Calculated properties

half-Heusler IrTiSb, -2.4% uniaxial strain along [110] by PBEsol -> ΔE vs. the undeformed cell 6.323 meV/atom, σ (uniaxial, tension positive) -4.234 GPa
Li4RbCsAsP (Pmm2, #25) by PBEsol+D3(BJ) -> highest Γ-point phonon frequency of the simulation cell 497.2 cm⁻¹
Cu2Ni3Y (P6/mmm, #191) by WC -> atomic volume 13.5 Å^3/atom
CoPtHf4 (P4/mmm, #123) by rMS-RPBEl -> DOS within ~0.2 eV of EF 0.671 states/eV per atom, spin polarization around the Fermi energy -6.47 %, maximum atom-resolved spin moment 1.269 Bohr magnetons
HfTaB4 (P6/mmm) by r2SCAN -> atomic volume 9.5 Å^3/atom
Sn4PbMgSe6 (P2/m, #10), +2.4% shear strain between [001] and [010] by HSE06 -> theoretical electronic band gap 0.00 eV
CuCo2MnN (P4/mmm, #123) by optPBE-vdW (remark: without LO-TO splitting) -> maximum zone-center phonon frequency (no LO-TO splitting) 599 cm⁻¹
ilmenite-type SnCaO3, -1% uniaxial strain along [11-20] by HSE06 -> lowest q = 0 optical phonon frequency ν_opt (minus sign if imaginary) 158.5 cm⁻¹